Ba₃ZrOsO₇ [I4mm]; SevenNet-0 (machine-learned potential); shear modulus (Hill average) 47.67 GPa; Young's modulus (Hill average) 124.7 GPa; elastic constant C11 183.3 GPa; elastic constant C12 66.28 GPa; elastic constant C13 71.83 GPa; elastic constant C33 190.7 GPa
ordered CoGe₀.₂₅Si₀.₇₅ [R3], uniaxial [11̄00] strain of -2%; MACE-MPA-0 (machine-learned potential); energy relative to the unstrained cell 4.556 meV/atom; uniaxial stress, positive in tension -6.628 GPa
Mo₄S₄SeTe₃ [Cm], -0.8% biaxial strain parallel to (100); GLLB-SC; calculated band gap 0.32 eV
hexagonal perovskite CsMgCl₃; LDA; electron effective mass 0.34 m_e